DFT results

Crystal  Space group  System  Method  Remark  Result  measured
Sr$_{2}$BiSbO$_{6}$  R-3, #148  -  MACE-MPA-0 (machine-learned potential)  -  energy of formation -2.2 eV/atom  -
trirutile ZnTa$_{2}$O$_{6}$  -  +1.5% biaxial strain in (100), no Poisson relaxation  HSE06  -  onset of strong absorption (10 per μm) 4.809 eV; reflectance at 589 nm 14.40 %; refractive index at 589 nm 2.223; extinction coefficient at 589 nm 0.000; refractive index at 193 nm 2.615; extinction coefficient at 193 nm 1.437  -
LuRhH6  R-3m  -  PET-OMat-S (machine-learned potential)  -  volume 8 Å³/atom  -
La$_{6}$Bi$_{3}$PTe$_{2}$  C2/m, #12  lattice parameters set to La$_{6}$Bi$_{3}$PSe$_{2}$ values  HSE06  -  density of states within about 0.4 eV of the Fermi level 0.286 states/eV per atom  -
MnNiSe$_{2}$O$_{8}$  P-3m1, #164  -  HSE06  not the ground state  volume 13 Å³/atom  -
Hg$_{3}$Zn$_{5}$S$_{6}$Te$_{2}$  P3m1, #156  -  r2SCAN  doubtful: the gap is so narrow that the bands may be crossed or inverted  computed smallest direct gap 0.122 eV  -
Ag$_{4}$Sn  R-3m, #166  -  PET-OMat-S (machine-learned potential)  -  lowest optical phonon at the zone centre (negative if imaginary) 27.59 cm⁻¹  -
PdCoAu6  I4/mmm  -  r2SCAN  -  computed band gap 0.0 eV  -
tetragonal Ru$_{2}$Si$_{3}$  -  -  r2SCAN  -  computed smallest direct gap 0.529 eV  band gap 0.44 eV (tetragonal, high-temperature phase, above 1200 K, high-temperature resistivity)
Mg3Sc2Co2  C2/m  -  BEEF-vdW  doubtful: it includes the strain energy of another functional's geometry  energy of formation -0.1 eV/atom  -
Ge2H6Zn  P21/c  -  r2SCAN+D3(BJ)  -  volume 13 Å³/atom  -
Zr$_{2}$RuGe$_{2}$  P4/mbm, #127  -  BEEF-vdW  -  energy of formation -0.7 eV/atom  -